KGeO(PO4) [Pna21]; r2SCAN meta-GGA; nearest neighbours (P–O) 1.53 Å; nearest neighbours (Ge–O) 1.80 Å; nearest neighbours (K–O) 2.63 Å
C13H10N2O2 [P-1, no. 2]; r2SCAN+rVV10; nearest neighbours (H–O) 1.03 Å; nearest neighbours (C–H) 1.08 Å; nearest neighbours (C–N) 1.16 Å; nearest neighbours (C–O) 1.22 Å; nearest neighbours (C–C) 1.38 Å